Calculated properties

- Sc₃Bi₂Se in Immm: MACE-MPA-0 (machine-learned potential) formation energy -1.0 eV per atom